First-principles data

Compound	Space group	System	Method	Result
CuAl3P2Se2	P-4m2, no. 115	-	r2SCAN meta-GGA	cell volume per atom 21 Å³ per atom
NbNi6Te2	I4mm, no. 107	(001)-oriented surface	RPA, on RPBE's structures	OH adsorption energy E_ads calculated within the random-phase approximation (RPA) 0.50 eV
SrPdAs	P6_3/mmc, no. 194	-	r2SCAN meta-GGA	bulk modulus 71 GPa
ScNbP	Pnma	interstitial Li	r2SCAN meta-GGA	single-atom lithium binding energy in the host -2.79 eV; insertion voltage V_ins (one Li atom added) -2.79 V; relaxation volume of one Li interstitial 10.7 Å^3; change in the cell's net magnetic moment due to a single lithium interstitial 0.00 Bohr magnetons
antiperovskite Mn3InN	Pm-3m	(310) surface	r2SCAN meta-GGA	electron work function 4.0 eV
Y3Ir3Al	Cmcm	(021) surface	r2SCAN meta-GGA	surface formation energy 1.4 J/m2
Cd4TeSe2S	I-42m, no. 121	-	HSE06 hybrid DFT	theoretical lowest direct bandgap 1.52 eV; theoretical band gap with SOC 1.38 eV
Sr4CaO5	C2/m, no. 12	-	HSE06 hybrid DFT	theoretical lowest direct bandgap 5.00 eV
Sr2CuSn6	Amm2, no. 38	-	r2SCAN+rVV10	modulus of rigidity (G) 30 GPa; Young's modulus 75 GPa
AgHg2GaSe4	I-42m, no. 121	-	HSE06 hybrid DFT	theoretical band gap 0.6 eV
MgS	F-43m, no. 216	-	HSE06 hybrid DFT	theoretical lowest direct bandgap 4.55 eV
ZrFeGe2	Cmce, no. 64	-	r2SCAN meta-GGA	modulus of rigidity (G) 82 GPa; Young's modulus 204 GPa
Ag3(NO3)Se	P213	-	r2SCAN+rVV10	ΔH_f -0.3 eV/atom
BaTb2MgO5	Pnma, no. 62	-	r2SCAN meta-GGA	ΔH_f -3.4 eV/atom
La8Zn7C8As	Cm	-	r2SCAN meta-GGA	ΔH_f -0.4 eV/atom
Zr4BN3	Pm-3m, no. 221	-	DFT (PBEsol)	ΔH_f -1.6 eV/atom